Simulation summary

Task: estimate the r²SCAN on r²SCAN+rVV10 geometries result for intact adsorbed Ti(OiPr)4 on pristine Ir(111) (at a coverage of 0.63/nm²).
Answer: work function Φ of the adsorbate/substrate system 3.68 eV

Task: estimate the HSE06-D3(BJ)//r²SCAN+rVV10 result for the etch step *Sn + *OH + HF(g) + HF(g) → *Sn-F + HF(g) + H2O(g) (HF turning OH into H2O, with a second HF as the proton's relay) on hydroxylated rutile SnO2(110), with 4.7 terminal OH and 4.7 bridging OH per nm² (supercell cross-section 1.29 nm²) (remark: not checked against measurements; sensitive to the slab's thickness).
Answer: activation barrier relative to the adsorbed reactants 0.89 eV, transition-state energy minus the sum of the isolated reactant energies -0.28 eV, transition-state energy relative to the adsorbed products 1.09 eV and effective barrier (largest energy rise from an earlier to a later state along the pathway, including desorption) 1.19 eV

Task: estimate the r²SCAN result for the Sn_Si-In_Si associate in diamond cubic Si (net magnetization 1 μB (q = 0), 0 μB (q = -1)) (remark: the pair isn't bound at some charges; from an extrapolated curve; such barriers missed their lab check, and real ones can be far lower).
Answer: electron capture barrier Eb (classical, CCD, initial charge state q = 0) 0.35 eV and classical barrier to hole trapping by the defect in charge state -1, from configuration-coordinate curves 0.20 eV

Q: What does r²SCAN give for an O atom (bonded to 1 Ga and 2 Zn; 2.92 Å from the defect) at an O vacancy holding two H (charge 0; as two H on metals; the missing O was bonded to 1 Ga and 2 Zn; nearest metals Ga at 1.8 Å, Zn at 2.0 Å, Zn at 2.1 Å, Zn at 2.8 Å and Zn at 3.7 Å) in amorphous gallium zinc oxide with an atomic Ga:Zn ratio of 1:1 (remark: such values missed their lab check; a learned potential made the glass)?
A: The ¹⁷O QCC (C_Q) is 3.64 MHz and the quadrupolar asymmetry parameter ηQ is 0.54.

Q: What does binary-encounter-Bethe (BEB) theory on G0W0 levels//ωB97X-D3(BJ) give for gaseous Ge(CH2tBu)Cl3 (name: trichloro(neopentyl)germane) (remark: not checked against measurements)?
A: The energy of the electron-impact ionisation cross-section maximum is 70 eV.

Q: What does optB88-vdW//rev-vdW-DF2 give for RhCl(PF3)2* + Si* → Rh(PF3)2* + SiCl* on Rh(211) (4.5 Si/nm² precoverage) (cell cross-section 1.78 nm^2) (remark: the same calculation in rev-vdW-DF2 missed its lab check on clean surfaces' barriers; a bond is so stretched that an adsorbate may be little more than its pieces; it may split as it lands)?
A: The energy barrier measured from the isolated adsorbed reactants is 0.61 eV.

Task: estimate the rev-vdW-DF2 result for the HCl(a) → Cl(a) + H(a) step on a tetragonal WSi2(112) slab with Si termination and a pre-existing N adlayer of 7.2 atoms per nm² (cell cross-section 1.24 nm^2) (remark: this method missed its lab check on clean surfaces' barriers; the surface itself rearranges; the saddle has no imaginary mode on a rigid slab).
Answer: reverse Ea relative to isolated adsorbed products 1.93 eV

Q: What does PBE0-D3(BJ)/SMD//B3LYP-D4 give for aqueous-phase scission of the silicon–oxygen bond in Si(OH)3-OSi(OH)3 (a molecular model for SiO2) by H3PO4 (no extra explicit waters, [etchant] = 1 mol/L, alternative (non-lowest) associative route) (remark: this method missed its lab check)?
A: The largest free energy barrier at 25 °C measured from the reactants or any preceding minimum is 93.1 kJ/mol.

Task: estimate the r²SCAN result for beta-Ga2O3 (C2/m) containing 3.2×10²¹ manganese atoms per cubic centimeter in place of 8.33% of its gallium atoms (ordered array of neutral impurities, 6 nearest-neighbor O, pure host's r2SCAN lattice, local symmetry Cs, spin-orbit coupling neglected) (remark: not checked against measurements; another form is close in energy, and other methods may prefer it).
Answer: calculated average energy of the second-lowest in-gap majority-spin Mn d state, referenced to the valence band maximum 2.70 eV, calculated bottom of the second-lowest majority-spin Mn d level in the gap (above the valence band edge) 2.49 eV, calculated top of the second-lowest majority-spin Mn d level in the gap (above the valence band edge) 2.80 eV, occupancy of the second-lowest-lying majority-spin Mn d gap state 0.0 % and share on Mn of the second-lowest majority-spin Mn d level in the gap 65 %

Q: What does r²SCAN+rVV10//rev-vdW-DF2 give for the reaction Zr(N(CH3)2)3(Cp)* → Zr(cyclo[CCHCHCHCH])(N(CH3)2)3* + H* on Al-terminated D023-ZrAl3(110) (remark: the same calculation in rev-vdW-DF2 missed its lab check)?
A: The barrier height from the adsorbed reactant to the transition state is 1.18 eV and the transition-state energy referenced to the vapor-phase reactant is -0.66 eV.

Q: What does r²SCAN+rVV10//rev-vdW-DF2 give for the reaction Ni(tmeda)Cl2* → Ni(CH3N(CH2)CH2CH2N(CH3)CH3)Cl2* + H* on Al-terminated Ni2Al3(10-11) (tmeda: tetramethylethylenediamine) (remark: this method puts whole depositions too far uphill; may be bound too weakly, as this method favours another spin)?
A: The reaction energy E_rxn, non-interacting separate adsorbates is -0.28 eV.

Task: estimate the transition-state theory with Eckart tunneling on PBE0-D3(BJ)//ωB97X-D3(BJ) result for the gas-phase protolysis PtCl2(CO)2 + H2O2 → Pt(OOH)Cl(CO)2 + HCl (remark: the same calculation in ωB97M-V missed its lab check on rates).
Answer: log₁₀[k∞(100 °C)/(cm³ molec⁻¹ s⁻¹)] -24.7, log₁₀[k∞(200 °C)/(cm³ molec⁻¹ s⁻¹)] -22.6, log₁₀[k∞(300 °C)/(cm³ molec⁻¹ s⁻¹)] -21.2 and log₁₀[k∞(400 °C)/(cm³ molec⁻¹ s⁻¹)] -20.2